Calculated properties

r2SCAN+rVV10 predicts that the reaction N2H4(g) → N2H3* + H* (dissociative adsorption; N2H3 goes to the In rest atom and H to the In adatom) at an adatom and the nearest rest atom (bare In and bare In) on InN (0001) surface, 2×2, In adatoms, otherwise adsorbate-free (1.30 nm² cell) (remark: not checked against measurements; a structure isn't fully relaxed; its electronic state is in doubt; the surface has already gained unpaired spins) has a pre-reaction adsorption energy, negative when bound of -1.67 eV.
G0W0@ωB97X-D3(BJ)//ωB97X-D3(BJ) predicts that gaseous Cu(OH)(Me-amd) (name: (N,N'-dimethylacetamidinato)(hydroxo)copper) (remark: not checked against measurements) has a negative of the energy of occupied level 1 relative to vacuum, counted from the highest, degenerate levels grouped of 8.0 eV, a negative of the energy of occupied level 2 relative to vacuum, counted from the highest, degenerate levels grouped of 9.3 eV, a negative of the energy of occupied level 3 relative to vacuum, counted from the highest, degenerate levels grouped of 9.9 eV, a negative of the energy of occupied level 4 relative to vacuum, counted from the highest, degenerate levels grouped of 10.0 eV, a negative of the energy of occupied level 5 relative to vacuum, counted from the highest, degenerate levels grouped of 10.2 eV and a negative of the energy of occupied level 6 relative to vacuum, counted from the highest, degenerate levels grouped of 10.5 eV.
r2SCAN on r2SCAN+rVV10 geometries gives the reaction Si-C + HBr → Si-Br + H-C of one molecule with one Si-C bond in amorphous Si40C44H60 (SiC:H, [H] = 42 at.%) (at one 1.92 Å bond picked as typical, with the attacked Si bonded to 4 C, and the leaving C to 2 H and 2 Si at angles of 103°, 109° and 120° to the bond) (remark: not checked against measurements; the glass is a bond-switching model) a pre-reactive complex energy relative to the separated reactants (free molecule and empty glass) of 3.49 eV.
ωB97M-V/C-PCM//B3LYP-D4 predicts that the aqueous cleavage of the Ge-Si bond of GeH2F-SiH3 (a cluster model of SiGe) by F⁻ (3 further explicit waters, etchant at 1 mol/L, direct path with no adduct) (remark: this method missed its lab check; ωB97M-V's barriers for Ge and SiGe are far above those from measured etch rates) has an overall free-energy barrier ΔG‡ (25 °C, largest climb from the reactants or any earlier minimum) of 134.1 kJ/mol and a decadic logarithm of the Eyring–Polanyi rate per bond in s⁻¹ at 25 °C with etchant at 1 mol dm⁻³ of -10.7.
rev-vdW-DF2 gives the band of the bend of OH bonded to Al and Hf (the higher in wavenumber of 2 such; one mode per cell) at the reacting site after the step O-H* + HfCl4 → O-HfCl3* + HCl on AlN(10-10) passivated with one OH group on every outermost Al and one H atom on every outermost N (0.9 nm² cell) (remark: the product may have lower forms) a harmonic vibrational frequency of 1059 cm^-1.
r2SCAN ΔSCF on r2SCAN+rVV10 geometries gives a C atom (in C6H14AlO2; bonded to 3 H and C; one of 4 alike) of the adsorbed product of the step O-H* + Al(OiPr)3 → O-Al(OiPr)2* + iPrOH on surface-hydroxylated (0001) α-Al2O3 (areal density of bridging OH = 15.3 nm⁻²) (coverage 0.73 per nm²) (remark: not checked against measurements; the product may have lower forms) a core-level C 1s binding-energy shift (relative to C bonded to 3 H and C in gaseous Al(OiPr)3) of -1.47 eV, an initial-state part of the C 1s shift (relative to C bonded to 3 H and C in gaseous Al(OiPr)3) of -0.63 eV and a final-state (screening) part of the C 1s shift (relative to C bonded to 3 H and C in gaseous Al(OiPr)3) of -0.84 eV.
r2SCAN gives a Ni interstitial (Ni_i) in alpha-gallium sesquioxide in R-3c, No. 167 (charge +2, 2 unpaired electrons) a radial distance R of the 6 nearest O atoms from Ni of 2.02 Å, a Ni–O bond-stretching force constant (6 nearest O neighbours) of 5.5 eV/Å², a radial distance R of the 2 nearest Ga atoms from Ni of 2.31 Å and a Ni–Ga bond-stretching force constant (2 nearest Ga neighbours) of 8.4 eV/Å².
PBEsol gives a single Bi adatom at an A step (with a square microfacet) of Ir(111) (remark: the same calculation in r2SCAN+rVV10 missed its lab check on metal adatoms) an adatom binding energy at the foot of the step, relative to the free atom (negative if bound) of -5.694 eV.